First-principles data

At the transition-state theory on rev-vdW-DF2//r2SCAN+rVV10 level, the etch step (*O)SiF3 + HF(g) + HF(g) → *OH + HF(g) + SiF4(g) (HF breaking the last Si-O back bond, with a second HF as the proton's relay; once the site has reacted with 1 HF) on a-SiO$_2$ with 4.1 OH/nm² (at a site where one Si atom starts bonded to F at 1.56, F at 1.57, F at 1.57, O at 1.59 Å, 1.45 nm² cell) (remark: r2SCAN+rVV10 missed its lab check on barriers; one patch of a glass that a learned potential made; one site of one small amorphous model; the surface is metastable, as it has a lower form) shows a log10 of the rate constant of crossing the barrier in s⁻¹ (from the adsorbed state, 25 °C) of -9.4, a log10 of the rate constant of crossing the barrier in s⁻¹ (from the adsorbed state, 250 °C) of -0.3 and a log10 of the rate constant of crossing the barrier in s⁻¹ (from the adsorbed state, 600 °C) of 4.5.
According to transition-state theory on HSE06-D3(BJ)//r2SCAN+rVV10, the etch step (*Si)GeHF2 → *SiF + GeHF(g) (GeHF leaving) on Si(111) capped by a monolayer of H, one on each topmost Si (1.15 nm² cell) (remark: r2SCAN+rVV10 missed its lab check on barriers) has a log10 of the rate constant of crossing the barrier in s⁻¹ (25 °C) of -10.4, a log10 of the rate constant of crossing the barrier in s⁻¹ (250 °C) of -0.3 and a log10 of the rate constant of crossing the barrier in s⁻¹ (600 °C) of 5.0.
According to transition-state theory on HSE06-D3(BJ)//r2SCAN+rVV10, the reaction Si (second layer) + Ge (top layer) → Si (top layer) + Ge (second layer) (direct exchange between the top two layers; the two bonded atoms swap places directly, with no adatom or vacancy to help) on Ge(001)-(2×1)-H surface (2.56 nm² cell) (remark: not checked against measurements) has a log10 of the rate constant of crossing the barrier in s⁻¹ (300 °C) of -13.6, a log10 of the rate constant of crossing the barrier in s⁻¹ (400 °C) of -9.4 and a log10 of the rate constant of crossing the barrier in s⁻¹ (500 °C) of -6.3.